We ran HSE06 ΔSCF on r2SCAN+rVV10 geometries on a Si atom (in a molecule with no bond to the surface; bonded to O and 3 C) of intact adsorbed SiMe3(OMe) on amorphous SiO2 with 4.1 OH per nm² (coverage 0.69 per nm²) (remark: its lab check passed, but had no case like this; one small patch, and a learned potential made the glass; the surface is metastable, as it has a lower form) and found that its Si 2p3/2 core ionization energy (relative to the vacuum level of the surface with no adsorbate, calibrated using one experimental peak) is 106.13 eV and its ΔE_B(Si 2p3/2) relative to the substrate line is -2.78 eV. We ran HSE06 ΔSCF on r2SCAN+rVV10 geometries on a surface Si atom (bonded to 3 Si, and to Cl of the adsorbate; 0.3 Å below the adsorbate-free surface's top heavy atom) beside reacted SiMeCl3 (split into CH3Cl2Si (on Si) and Cl (on Si)) on bare Si(100), with buckled dimers (p(2×2)) (coverage 0.85 per nm²) (remark: its lab check passed, but had no case like this; other products may be lower) and found that its Si 2p3/2 core ionization energy (relative to the vacuum level of the surface with no adsorbate, calibrated using one experimental peak) is 105.18 eV and its ΔE_B(Si 2p3/2) relative to the substrate line is 0.89 eV.